Mo_Ni substitution at the Σ3 (112)[1-10] STGB in CsCl-type NiAl, solute coverage of 2.49 nm⁻²
functional: r²SCAN
closest Mo-Al approach: 2.50 Å
closest Mo-Ni approach: 2.82 Å
net atomic charge of the Mo solute from Bader analysis: -2.46 e
segregation-induced normal expansion of the grain boundary, relative to the undecorated boundary: 0.12 Å